{"compound": "HfTi2Cr2N5 (hafnium titanium chromium nitride)", "space_group": "R3m", "system": "+2.4% biaxial strain in the (0001) plane", "method": "HSE12", "near-Fermi-level density of states (DOS, window half-width ≈ 0.2 eV) [states/eV per atom]": 0.130, "spin polarization around the Fermi energy [%]": -27.96, "highest spin magnetic moment among all atomic sites [μ_B]": 2.636, "energy difference ΔE with respect to the unstrained lattice [meV per atom]": 20.04, "mean biaxial stress (tension positive) [GPa]": 13.52}
{"compound": "ordered CdSe0.5Te0.5", "space_group": "P4/nmm", "method": "SCAN", "near-Fermi-level density of states (DOS, window half-width ≈ 0.2 eV) [states/eV per atom]": 0.242}
{"compound": "HfZrMoN2 (hafnium zirconium molybdenum nitride)", "space_group": "Cm", "method": "r2SCAN", "near-Fermi-level density of states (DOS, window half-width ≈ 0.2 eV) [states/eV per atom]": 0.249}
{"compound": "Ti2Sb (titanium antimonide)", "space_group": "P63/mmc", "method": "HSE03", "near-Fermi-level density of states (DOS, window half-width ≈ 0.2 eV) [states/eV per atom]": 0.979, "Hill-averaged shear modulus G_H [GPa]": 28.79, "VRH-averaged elastic modulus E [GPa]": 80.26, "elastic modulus C11 [GPa]": 168.5, "elastic modulus C12 [GPa]": 142.7, "elastic modulus C13 [GPa]": 56.49}
{"compound": "MoMnRuZn intermetallic", "space_group": "F-43m", "system": "on the lattice of MoMnFeZn", "method": "r2SCAN", "near-Fermi-level density of states (DOS, window half-width ≈ 0.2 eV) [states/eV per atom]": 0.873, "mean Fermi velocity ⟨v_F⟩ [10⁵ m/s]": 3.094, "spin polarization around the Fermi energy [%]": 12.97, "highest spin magnetic moment among all atomic sites [μ_B]": 3.336}
{"compound": "Au2AgCu2Zn2 intermetallic", "space_group": "C2/m", "method": "HSE06", "near-Fermi-level density of states (DOS, window half-width ≈ 0.2 eV) [states/eV per atom]": 0.240}
{"compound": "Ti3TaCu3", "space_group": "R3m", "method": "r2SCAN", "near-Fermi-level density of states (DOS, window half-width ≈ 0.2 eV) [states/eV per atom]": 0.927}
{"compound": "zinc-blende tantalum monocarbide", "method": "mBEEF", "near-Fermi-level density of states (DOS, window half-width ≈ 0.2 eV) [states/eV per atom]": 0.328, "mean Fermi velocity ⟨v_F⟩ [10⁵ m/s]": 7.471}
{"compound": "Nb3Si2 (niobium silicide)", "space_group": "P4/mbm", "method": "optB88-vdW", "near-Fermi-level density of states (DOS, window half-width ≈ 0.2 eV) [states/eV per atom]": 0.694}
{"compound": "V3Ru4Zn intermetallic", "space_group": "R-3m", "method": "LDA (VWN)", "near-Fermi-level density of states (DOS, window half-width ≈ 0.2 eV) [states/eV per atom]": 0.626}
{"compound": "Y2Co5P2 (yttrium cobalt phosphide)", "space_group": "P4/mmm", "system": "+3% biaxial strain in the (001) plane", "method": "MGGAC", "near-Fermi-level density of states (DOS, window half-width ≈ 0.2 eV) [states/eV per atom]": 0.637, "spin polarization around the Fermi energy [%]": -47.32, "highest spin magnetic moment among all atomic sites [μ_B]": 1.594}
{"compound": "CdAuSb (cadmium gold antimonide)", "space_group": "P63mc", "method": "WC", "near-Fermi-level density of states (DOS, window half-width ≈ 0.2 eV) [states/eV per atom]": 0.364}
{"compound": "Fe5CoPd2Ni2 intermetallic", "space_group": "P4/mmm", "system": "-1% biaxial strain in the (001) plane", "method": "PBEsol", "near-Fermi-level density of states (DOS, window half-width ≈ 0.2 eV) [states/eV per atom]": 0.853, "spin polarization around the Fermi energy [%]": -56.48, "highest spin magnetic moment among all atomic sites [μ_B]": 2.867, "energy difference ΔE with respect to the unstrained lattice [meV per atom]": 0.773, "mean biaxial stress (tension positive) [GPa]": -1.762}
{"compound": "TaRh2 intermetallic", "space_group": "Cmmm", "system": "+1.5% biaxial strain in the (100) plane", "method": "BEEF-vdW", "near-Fermi-level density of states (DOS, window half-width ≈ 0.2 eV) [states/eV per atom]": 0.541}
{"compound": "FePt2Zn intermetallic", "space_group": "P4/mmm", "system": "+1.2% biaxial strain in the (001) plane", "method": "BLYP", "near-Fermi-level density of states (DOS, window half-width ≈ 0.2 eV) [states/eV per atom]": 0.450, "mean Fermi velocity ⟨v_F⟩ [10⁵ m/s]": 5.612, "spin polarization around the Fermi energy [%]": -44.39, "highest spin magnetic moment among all atomic sites [μ_B]": 3.025}
{"compound": "Sc3CoGa3Ge2 (scandium cobalt gallium germanide)", "space_group": "P-62m", "system": "+1.5% uniaxial strain along [1-100], other dimensions held", "method": "r2SCAN", "near-Fermi-level density of states (DOS, window half-width ≈ 0.2 eV) [states/eV per atom]": 0.298, "energy difference ΔE with respect to the unstrained lattice [meV per atom]": 2.136, "applied uniaxial stress (σ > 0 for tension) [GPa]": 2.679}
{"compound": "Ba2BiI (barium bismuth iodide)", "space_group": "P4/mmm", "method": "PBEsol", "near-Fermi-level density of states (DOS, window half-width ≈ 0.2 eV) [states/eV per atom]": 0.213, "mean Fermi velocity ⟨v_F⟩ [10⁵ m/s]": 3.373, "Hill-averaged shear modulus G_H [GPa]": 13.38, "VRH-averaged elastic modulus E [GPa]": 34.28, "elastic modulus C11 [GPa]": 39.19, "elastic modulus C12 [GPa]": 27.48}
{"compound": "Ir5Cu intermetallic", "space_group": "P4/mmm", "method": "SCAN", "near-Fermi-level density of states (DOS, window half-width ≈ 0.2 eV) [states/eV per atom]": 0.875}
{"compound": "Cu3AsSe4", "space_group": "P-43m", "system": "-3% uniaxial strain along [001]", "method": "HSE06", "near-Fermi-level density of states (DOS, window half-width ≈ 0.2 eV) [states/eV per atom]": 0.161}
{"compound": "MnNi2Ga intermetallic", "space_group": "P4/mmm", "method": "LDA", "near-Fermi-level density of states (DOS, window half-width ≈ 0.2 eV) [states/eV per atom]": 0.610, "mean Fermi velocity ⟨v_F⟩ [10⁵ m/s]": 2.830, "spin polarization around the Fermi energy [%]": -41.74, "highest spin magnetic moment among all atomic sites [μ_B]": 3.147, "MAE (positive for easy axis) [meV per atom]": -0.028, "magnetocrystalline anisotropy energy density (positive for an easy axis) [MJ/m³]": -0.404, "observed": "MnNi2Ga (L2_1, Fm-3m): ordered moment = 2.74 μB (for Mn, extrapolated to 0 K, polarised neutron scattering); MnNi2Ga (tetragonal martensite): magnetic anisotropy constant = 0.117 MJ/m³ (single crystal, below 276 K)"}
{"compound": "Ti2Al2C3 (titanium aluminum carbide)", "space_group": "C2/m", "method": "WC", "near-Fermi-level density of states (DOS, window half-width ≈ 0.2 eV) [states/eV per atom]": 0.398}
{"compound": "RuPt6Ni intermetallic", "space_group": "P4/mmm", "system": "on the lattice of RuIr6Ni", "method": "r2SCAN", "near-Fermi-level density of states (DOS, window half-width ≈ 0.2 eV) [states/eV per atom]": 1.183, "spin polarization around the Fermi energy [%]": 4.61, "Hill-averaged shear modulus G_H [GPa]": 123.1, "VRH-averaged elastic modulus E [GPa]": 328.2, "elastic modulus C11 [GPa]": 458.5, "elastic modulus C12 [GPa]": 295.2}
{"compound": "Ta3Ru intermetallic", "space_group": "P4/mmm", "method": "optPBE-vdW", "near-Fermi-level density of states (DOS, window half-width ≈ 0.2 eV) [states/eV per atom]": 0.460, "mean Fermi velocity ⟨v_F⟩ [10⁵ m/s]": 5.350}
{"compound": "NiAs-type zirconium monotelluride", "space_group": "P63/mmc", "method": "MS2", "near-Fermi-level density of states (DOS, window half-width ≈ 0.2 eV) [states/eV per atom]": 0.384}